With PET-MAD-S 1.6 (machine-learned potential), we obtain for Cu2InGaO4 (P-3m1) (+2% biaxial strain in the (10-10) plane) a volume per atom of 13 Å3/atom.